DFT results

ordered PbS0.5Te0.5(11-20) surface in R-3m (film thickness 6.5 Å) was studied in WC, where its WF equals 4.33 eV. Within MACE-MPA-0+D3(BJ) (machine-learned potential), a neutral Ga-on-P antisite (next to 4 Ga) in Ga2InP3 in P63mc (36-atom supercell, elemental reference states) is found to have an E_form of 1.40 eV. A (010) thin film of ClKO3 (approx. thickness 11 Å, Se instead of the outermost O) was studied in DFT (PBEsol), where its calculated min. direct gap equals 2.341 eV. Within DFT (PBEsol), a neutral H interstitial defect in ordered In0.75Ga0.25N in P3m1 (32-atom supercell) is found to have a largest host-atom relaxation distance of 0.555 Å.